We ran r²SCAN+rVV10 on the reaction Ru(tmm)(CO)3 → Ru(tmm)(CO)2* + CO* (Ru(tmm)(CO)3 = tricarbonyl(trimethylenemethane)ruthenium) at a full inhibitor layer of iodoethane (bound by EtI → C2H5* + I*; 2.7 per nm²), less one molecule per cell, on bare (111) face of copper (cell footprint 1.48 nm²) (remark: the inhibitors move aside, over an unknown barrier) and found that its Bader charge of the reacting Cu atom at the transition state is 0.12 e, its Bader charge of the reacting Ru atom at the transition state is 0.71 e and its Bader charge of the reacting C atom at the transition state is 0.72 e.

We ran r²SCAN+rVV10 on Rh_6/ML-WS2 (ML = monolayer) (lowest in energy among the heaped or upright isomers) and found that its shortest Rh-Rh distance within the cluster is 2.46 Å, its shortest distance to a surface S atom is 2.21 Å, its net Bader charge on the cluster is 0.47 e, its net Hirshfeld spin moment on the cluster is 3.9 μB and its adhesion energy against the free cluster frozen in this shape (positive if bound) is 6.59 eV.

When substitutional Ru in Rh (Fm-3m) is calculated with DFT (r2SCAN), the Bader charge of Ru is 0.25 e, the magnetic moment of Ru is 0.0 μB, the relaxation volume is -0.2 Å³ and the shortest Ru-Rh distance is 2.67 Å.

We ran HSE06 (partly with r²SCAN force constants) + T-matrix and Boltzmann transport on As at the N position in β-N4Si3 (direction-averaged, off-center As_N⁰ on 6h) (remark: the same calculation in r2SCAN missed its lab check; may not be converged in the phonon mesh; rough, as it's largely extrapolated to long waves; this method makes the pure crystal's conductivity far too high) and found that its lattice thermal conductivity at 300 K (1e21 defects/cm³) is 26.5 W/(m K).

When an O atom (bonded to 1 In and 2 Ga; 3.08 Å from the defect) at an O vacancy (charge 0; the missing O was bonded to 1 Ga and 2 Zn; nearest metals Ga at 1.4 Å, Zn at 1.8 Å, Zn at 1.9 Å, Ga at 2.9 Å and Ga at 3.0 Å) in a-InGaZnO4 model prepared by cooling at 3 K/ps is calculated with DFT (r2SCAN) (remark: such values missed their lab check; a learned potential made the glass), the quadrupole coupling C_Q of ¹⁷O is 5.74 MHz and the field-gradient asymmetry η is 0.29.

We ran r²SCAN+rVV10 on vacancy-compensated Y-doped Pca2₁ ZrO2, Y on 6.25% of cation sites and vacancies on 1.56% of O sites ((111) thin film, in-plane biaxial strain +2%, one Zr30Y2O63 quasirandom supercell, homogeneous ferroelectric switching along the Pbcm path in which O²⁻ penetrates the cation planes) and found that its volume per cation site (at the transition state) is 34.48 Å³ and its calculated band gap (at the transition state) is 3.76 eV.

We ran HSE06 ΔSCF on r²SCAN+rVV10 geometries on an N atom (in C6H18HfN3; bonded to 2 C and Hf, and to Hf of the surface; one of 2 alike) of the adsorbed product of the step O-H* + HfCp(NMe2)3 → O-Hf(NMe2)3* + CpH on hydroxylated monoclinic HfO2(-111) surface (2.3 terminal OH/nm², 2.3 bridging OH/nm²) (at a coverage of 0.76/nm²) (remark: its lab check passed, but had no case like this; the product may have lower forms) and found that its core-level N 1s binding energy (from the vacuum level of the adsorbate-free surface, calibrated to one measured line) is 403.19 eV.

When the dissociation of V(O)H⁻ into VO and H⁻ in the gas phase is calculated with ωB97M-V//ωB97X-D3(BJ) (remark: not checked against measurements), the dissociation energy at 0 K is 3.05 eV.

When gaseous Rh(hfac)(cod) (cod: 1,5-cyclooctadiene, hfac: hexafluoroacetylacetonato) is calculated with ωB97M-V//PBE0-D3(BJ), the ground-state spin multiplicity is 1.

When gaseous MgCl(OMe)⁺ (doublet, cation of: chloro(methoxo)magnesium) is calculated with ωB97X-D3(BJ), the zero-point energy is 1.055 eV, the lowest harmonic wavenumber is 42 cm-1 and the highest harmonic wavenumber is 3175 cm-1.

When the reaction O-H* + MoO2Br2 → O-MoO2Br* + HBr at a full inhibitor layer of aniline (bound by aniline + OH* → C6H6N* + H2O; 4.5 per nm²), less one molecule per cell, on amorphous Al2O3 with 7.2 OH/nm² (cell footprint 1.11 nm²) is calculated with optB88-vdW//r²SCAN+rVV10 (remark: not checked against measurements; from a constrained structure, not a true saddle; one patch of a glass that a learned potential made; the products lie above the transition state; the slab has a lower form), the transition-state energy (relative to the separated reactants) is 0.37 eV and the shift of the transition-state energy by the inhibitor (inhibited less uninhibited surface, each at its best site) is 1.32 eV.

We ran transition-state theory on optB88-vdW//r²SCAN+rVV10 on the reaction [C2H3O2]* + Ru(cymene)(chd) → [C2H3O2]Ru(cymene)* + chd (Ru(cymene)(chd) = (1,3-cyclohexadiene)(p-cymene)ruthenium) at a full inhibitor layer of acetic acid (bound by AcOH → C2H3O2* + ½ H2; 7.6 per nm²), less one molecule per cell, on bare (0001) face of ruthenium (1.57 nm² periodic slab, gas held at 10 Pa) (remark: not checked against measurements; a spectator ligand has slipped on or left its metal; an unconfirmed saddle; with estimated vibrations) and found that its log10 of the rate constant of the reaction from the adsorbed state in s⁻¹ (250 °C) is -10.9.

When substitutional Mg in diamond cubic Si (Fd-3m) (spin-polarized, total moment 1 μB at charge state -1 and 0 μB at charge state -2) is calculated with DD-r²SCAN (remark: such values missed their lab check), the relaxation energy (charge -1, from the geometry of charge -2) is 0.12 eV, the Huang Rhys factor (charge -1, from the geometry of charge -2) is 4.7, the effective phonon energy (charge -1, along the -1/-2 configuration coordinate) is 26 meV, the relaxation energy (charge -2, from the geometry of charge -1) is 0.16 eV, the Huang Rhys factor (charge -2, from the geometry of charge -1) is 5.3 and the effective phonon energy (charge -2, along the -1/-2 configuration coordinate) is 30 meV.

We ran DD-RSH-CAM on interstitial Mo in GaAl7N8 (Cm) (an ordered alloy) and found that its distance from the Mo atom to its nearest neighbour, N (charge +3) is 2.05 Å, its distance from the Mo atom to its nearest neighbour, N (charge +2) is 2.07 Å, its distance from the Mo atom to its nearest neighbour, N (charge +1) is 2.18 Å, its distance from the Mo atom to its nearest neighbour, N (charge 0) is 2.22 Å and its distance from the Mo atom to its nearest neighbour, N (charge -2) is 2.24 Å.

We ran B2GP-PLYP-D3(BJ)//ωB97X-D3(BJ) on the gas-phase dissociation ZnMe2(NMe3) → ZnMe(NMe3) + CH3 (remark: not checked against measurements) and found that its bond dissociation energy at 0 K is 3.10 eV.

When the Y–H complex (Y_Hf–H_i) in zircon-type HfO4Si (charge 0, C1 symmetry, atom: the defect's H, with 1 O and 1 Y as neighbours) is calculated with DFT (r2SCAN), the on-site force constant (stiffest axis, with all other atoms held) is 37.4 eV/Å², the on-site force constant (middle axis, with all other atoms held) is 4.84 eV/Å², the on-site force constant (softest axis, with all other atoms held) is 2.27 eV/Å² and the harmonic zero-point energy with H less that with D is 90 meV.

When RhCl(PF3)2 + BH3 → RhH(PF3)2 + BH2Cl (gas-phase ligand exchange) is calculated with ωB97X-D3(BJ), the Rh-H distance (new bond in the first product) is 1.63 Å, the Rh-H Mayer bond order (new bond in the first product) is 0.71 and the Hirshfeld charge on the Rh in the first product is 0.07 e.

We ran r²SCAN+rVV10 on rescaled PBEsol geometries on the (5 5 -1)-oriented surface of AlRu (Pm-3m) (unreconstructed, vicinal to (110), most stable step-edge termination (PBEsol, mid-range chemical potentials), lowest-coordinated atom 7-fold Al, excess of 0.5 Al atoms per period relative to bulk plus terraces) (remark: not checked against measurements) and found that its surface energy (chemical potentials midway between the pure elements' limits) is 2.74 J/m².

When the aqueous equilibrium [AsO(OH)2]⁻ ⇌ [AsO2(OH)]²⁻ + H⁺ is calculated with PBE0-D3(BJ)/SMD//B3LYP-D4 with no outer waters and a literature proton hydration energy (remark: the same calculation in ωB97M-V/SMD missed its lab check; the method's mean absolute error on like measurements is 4.1 log units), the pKa at 25 °C is 24.5.

We ran scalar-relativistic r²SCAN on a free pair of neutral calcium and nickel atoms (pair potential normalized to the Coulomb repulsion of the bare nuclei, lowest electronic state obtained) (remark: not checked against measurements) and found that its screening function (1.8 Å apart) is -0.000287 and its screening function (2 Å apart) is -0.000427.

When Ru at the Σ9 (221)[1-10] symmetric tilt boundary in body-centred cubic Mo (1.12 solute atoms/nm²) is calculated with DFT (r2SCAN) (remark: this method missed its lab check), the segregation energy from its most stable site in bulk Mo (negative if bound) (most stable site) is -1.43 eV.

We ran optB88-vdW//r²SCAN+rVV10 on the reaction HfCp(NMe2)3 → Hf(C5H5)(NMe2)2* + NMe2* (HfCp(NMe2)3 = (cyclopentadienyl)tris(dimethylamido)hafnium) at a full inhibitor layer of HCOOH (bound by HCOOH → CHO2* + ½ H2; 7.4 per nm²), less one molecule per cell, on bare W(110) (1.48 nm² cell) (remark: not checked against measurements; from a constrained structure, not a true saddle; the inhibitors move aside, over an unknown barrier) and found that its transition-state energy (relative to the separated reactants) is 2.71 eV, its activation barrier (from the adsorbed state) is 3.88 eV and its shift of the transition-state energy by the inhibitor (inhibited less uninhibited surface, each at its best site) is 4.94 eV.

When the etch step *Al + *NH2 + HF(g) + H2O(g) → *Al-F + H2O(g) + NH3(g) (HF turning NH2 into NH3, with H2O as the proton's relay) on AlN(0001), with NH2 on three in four of the top Al atoms and NH3 on the rest (1.00 nm² cell) is calculated with r²SCAN+rVV10 (remark: not checked against measurements; the polar slab has an unscreened field), the activation barrier (from an intermediate) is 1.57 eV, the transition-state energy (relative to the separated reactants) is 0.20 eV and the reverse barrier (from an intermediate) is 0.42 eV.

When SiF4/InP(110), clean surface (molecular adsorption, coverage 0.68 nm⁻²) is calculated with r²SCAN+rVV10, the shortest nonbonded distance from adsorbate F to surface In is 2.83 Å and the largest change in Si-F bond length on adsorption is 0.013 Å.